wurtzite AlN (space group P63mc), interstitial N, charge -1 by r2SCAN (remark: such values missed their lab check) => initial-state N 1s core-level binding-energy shift relative to the perfect crystal, averaged over 2 atoms 3.6 Å from the defect center -0.76 eV
Al-doped anatase TiO2 with 2 Al substituting for Ti and 1 oxygen vacancy per 8 formula units, single quasi-random supercell, zero stress by PBEsol (remark: the same calculation in r2SCAN+rVV10 missed its lab check; the anatase cell is partly reconstructed; these methods wrongly put other TiO2 phases below rutile) => E_rel (rutile reference) -70.0 meV per formula unit
the gas-phase dissociation [InH3]2 → InH3 + InH3 by ωB97M-V//ωB97X-D3(BJ) (remark: not checked against measurements) => bond dissociation energy (BDE) at 0 K 0.89 eV
MoO(C2H4)F3/Mo(110) by rev-vdW-DF2 => shortest adsorbate-surface Mo-Mo bond length 2.64 angstrom, closest C(ads)–Mo(surf) contact 2.30 angstrom, closest H(ads)–Mo(surf) contact 2.08 angstrom, closest F(ads)–Mo(surf) contact 2.11 angstrom, closest O(ads)–Mo(surf) contact 2.05 angstrom, C-H bond length of the adsorbed species 1.15 angstrom
SiHOC(CH3)(CHC(CH3)(O))* → acac* + SiH* on Ru(10-11), acac: acetylacetonate by optB88-vdW//rev-vdW-DF2 (remark: not checked against measurements) => ΔrE for separately adsorbed species -0.84 eV
amorphous Zn2SiO4, reaction Si-O + H2O → Si-OH + H-O of one molecule with one Si-O bond, at one 1.65 Å bond picked as typical, with the attacked Si bonded to 4 O, and the leaving O to 1 Si and 2 Zn at angles of 117° and 134° to the bond by r2SCAN on r2SCAN+rVV10 geometries (remark: barely checked against measurements; a learned potential made the glass; other bonds change too; probably about 0.2 eV too low, to judge by coupled cluster on molecules; the search is unsure in glasses with a metal; the highest of 2 saddles) => transition state energy ETS (referenced to the free gas and pristine glass) 1.79 eV
the reaction SiClF2* → SiClF* + F* on Ni/Si-terminated NiSi(010) (axes b < a < c) by RPBE//rev-vdW-DF2 (remark: not checked against measurements) => ΔrE for separately adsorbed species -0.45 eV
Rh (space group Fm-3m), [11-2]-oriented open step edge on the (111) face, unreconstructed monatomic step, vicinal (354) surface, terrace width 10.7 Å, Rh atom with coordination number 8 (cutoff 3.20 Å) by PBEsol => atomic shift from the bulk-truncated position perpendicular to the vicinal plane (positive toward the vacuum) -0.10 angstrom, average change from bulk in the lengths of bonds to neighboring atoms -1.3 %, centre of gravity of the occupied d states referenced to the Fermi energy -2.49 eV
NH2/H-terminated Si(100)-(2×1) (one of each per dimer, all NH2 on the same side of the dimer row), Cl atom (bonded to Al; one of 3 alike) of intact adsorbed AlCl3, at a coverage of 0.85/nm² by HSE06 ΔSCF on r2SCAN+rVV10 geometries (remark: not checked against measurements) => chemical shift ΔEb of the chlorine 2p3/2 binding energy relative to chlorine bonded to aluminum in AlCl3 vapour -3.07 eV
wurtzite BeO (space group P63mc), Zn substitutional on Be by r2SCAN => number of unpaired spins in charge state +1 1, number of unpaired spins in charge state 0 0.0, number of unpaired spins in charge state -2 0.0
amorphous InGaZnO4 of low density (5.53 g/cm³), O atom (bonded to 1 In, 1 Ga and 1 Zn; 3.50 Å from the defect) at an O vacancy holding two H (charge 0; as two H on metals; the missing O was bonded to 4 In; nearest metals In at 2.1 Å, In at 2.3 Å, In at 2.3 Å, In at 2.5 Å and Zn at 3.5 Å) by LAK on r2SCAN geometries (remark: such values missed their lab check; a learned potential made the glass; the structure isn't a minimum in HSE06) => C_Q(¹⁷O) 5.29 MHz
gaseous ZrClBr⁻, doublet, anion of: bromochlorozirconium by r2SCAN-D4//ωB97X-D3(BJ) (remark: a ground state's spin is unsure) => quartet–doublet electronic energy gap (EQ − ED) 0.03 eV
amorphous phase of In-Ga-Zn-O with 2:1:1 cation stoichiometry, O atom (bonded to 4 In at 2.10 to 2.33 Å), pristine structure from quench run 3 by HSE06 on r2SCAN geometries (remark: such values missed their lab check; a learned potential made the glass) => C_Q(¹⁷O) 2.52 MHz
an O vacancy in amorphous Ga-Zn oxide (Ga:Zn = 1:1), 162-atom sample no. 3 by HISS + transition-state theory with r2SCAN prefactors (remark: a learned potential made the glass; not checked against measurements) => activation energy of the defect diffusion coefficient, charge +2, 100–400 °C 1.76 eV, lg(D0 / cm² s⁻¹), charge state +2, Arrhenius fit over 100–400 °C 0.5
3C-SiC (space group F-43m), Hf on C's site, neutral, Hf relaxed off the site, like an interstitial beside a vacancy, 1e20 defects/cm³ by HSE06 (partly with r2SCAN force constants) + T-matrix and Boltzmann transport (remark: the same calculation in r2SCAN missed its lab check; may not be converged in the phonon mesh; from a small supercell, whose images affect the defect strongly) => loss of lattice thermal conductivity (LTC) at room temperature 77 %, defect contribution to the thermal resistivity at room temperature 6.2 m K/kW
layer-ordered wurtzite GaN with Sc on 25% of cation sites, filling one basal plane after the next adjacent one, no external stress, supercell composition Ga36Sc12N48, one polar domain by r2SCAN+rVV10 => e33^clamped-ion -0.95 C m⁻², internal-strain contribution to the piezoelectric constant e33 1.77 C m⁻², unrelaxed-ion elastic constant C33 389 GPa